1. RuCl2(CO)(ads) → RuCl(CO)(ads) + Cl(ads) on RuAl(110) with mixed Al/Ru termination: rev-vdW-DF2 Ru-Cl distance in the transition state (breaking bond) 3.19 Å, magnitude of the transition state's imaginary frequency (rigid slab) 45 cm-1, net Bader charge on the adsorbate in the transition state -2.14 e, zero-point correction to the forward barrier -0.01 eV